First-principles data

Crystal, System, Theory, Remark, Activation barrier (from the start of the path) [eV], Reverse barrier (from the adsorbed products) [eV], "Overall barrier (largest rise from any state to a later one, desorption included) [eV]"
amorphous SiO2 with 4.1 OH per nm², "reaction O-H* + O-Mg(EtCp)* → (O)2Mg* + EtCpH (later ligand exchange; following O-H* + Mg(EtCp)2 → O-Mg(EtCp)* + EtCpH; the grafted Mg is bonded to one O and one OH of the surface), 1.45 nm² cell", rev-vdW-DF2//r2SCAN+rVV10, r2SCAN+rVV10 missed its lab check on barriers; one patch of a glass that a learned potential made, 0.49, 0.44, 1.96